DFT results

At the vdW-DF3-opt1 level, TiW2S2Se4 (P3m1) shows an E_form of -0.8 eV/atom.

At the TASK level, Li5NCl2 (Immm) shows a CBM effective mass of 0.55 m_0.

According to DFT (PBEsol), In2AlSb3 (I4/mmm) (uniaxial [110] strain of -1.5%) has a volume of 26 Å^3/atom.

At the PET-MAD-S 1.6 (machine-learned potential) level, Ge2SnC2 (Ima2) shows a volume of 17 Å^3/atom.

At the rev-vdW-DF2 level, ReMo2PtTe8 (P2/m) shows an E_form of 0.0 eV/atom.

At the DFT (PBEsol) level, Cu3AgSn2S4Se2 (P1) shows an E_form of -0.3 eV/atom.

At the DFT (PBEsol) level, Cu2Co3PtAl2 (Pmmm) (remark: doubtful: it relaxed to a cell whose proportions differ from the given one's by over 8%) shows a volume of 12 Å^3/atom.

At the HSE06 hybrid DFT level, YAgMo2O8 (P-3m1) (remark: doubtful: two programs disagree under PBEsol) shows a CBM effective mass of 1.94 m_0.

According to DFT (PBEsol), Nb12InAl3 (Pmmm) (under uniaxial strain of +1.5% in the [010] direction, other dimensions fixed) (remark: doubtful: the average over energy may be far from the value at the Fermi level itself, and can even change the other way) has a density of states N(E) averaged over approximately E_F ± 0.4 eV of 1.198 states/eV per atom.

At the HSE06 hybrid DFT level, Pd3Ni2 (C2/c) (spin-restricted) (remark: doubtful: it includes the strain energy of another functional's geometry) shows an energy with respect to the ferromagnetically initialized state of 955.2 meV per Ni atom.

According to SevenNet-0 (machine-learned potential), Zr3TaNb8 (R3m) has a shear modulus (VRH average) of 23.65 GPa, a VRH-averaged elastic modulus E of 66.97 GPa, an elastic stiffness coefficient c11 of 165.5 GPa, an elastic stiffness coefficient c12 of 119.5 GPa, an elastic stiffness coefficient c13 of 114.6 GPa and an elastic stiffness coefficient c33 of 164.3 GPa.

At the r2SCAN meta-GGA level, Fe6Al5Ga3 (Pm) (remark: doubtful) shows an E_form of -0.1 eV/atom.

At the DFT (PBEsol) level, Sr5N2Se2 (C2/m) (-3% (001) biaxial strain) shows a calculated E_g^dir of 0.885 eV.

At the DFT (PBEsol) level, fergusonite LuNbO4 (C2/c) (+4.5% biaxial strain in the (001) plane) shows a volume of 12 Å^3/atom.

At the HSE06 hybrid DFT level, Pd4In3 (R-3) shows an E_form of -0.7 eV/atom.

At the PET-OMAD-S (machine-learned potential) level, Al2SbBi (P-4m2) (on the lattice of Ga2SbBi) shows an elastic stiffness coefficient c44 of 33.05 GPa, a ν (Hill average) of 0.283, an aggregate compressional wave velocity V_P of 4.006 km s⁻¹, a polycrystalline shear wave velocity of 2.203 km s⁻¹ and a θ_D from the mean sound velocity of 235.2 K.

At the r²SCAN+rVV10 level, HfSnPtS6 (P-31m) shows an E_form of -1.0 eV/atom.

According to GAM, ZnPbHg6Se8 (Pm) has a 50th-percentile optical transition energy of 3.154 eV.

According to r²SCAN-L, NbPtAg3Pd (C2/m) (remark: doubtful: it includes the strain energy of another functional's geometry) has a total energy with respect to the Pm-ordered phase of 9.824 meV/atom.

According to HISS, CoPt3Ni2Si3 (Imm2) (+1% uniaxial strain along [001]) has a density of states N(E) averaged over approximately E_F ± 0.2 eV of 0.363 states/eV per atom.

At the MS1 level, C2H6Te6 (P21/c) (remark: doubtful: it includes the strain energy of another functional's geometry) shows an E_form of 0.5 eV/atom.

At the MACE-MPA-0 (machine-learned potential) level, In6AlSb3As4 (R3m) shows an E_form of 0.0 eV/atom.

At the SOGGA level, Ba2SnPbO6 (P4/mmm) (remark: doubtful: it includes the strain energy of another functional's geometry) shows an E_form of -2.0 eV/atom.

According to HSE06 hybrid DFT, Sc2NbMo3 (R-3m) (remark: without LO-TO splitting) has a maximum zone-center phonon frequency (no LO-TO splitting) of 286 1/cm.